First-principles data

According to MACE-MPA-0 (machine-learned potential), Cu$_{3}$Br$_{2}$I in I4/mmm has an enthalpy of formation of -0.14 eV/atom.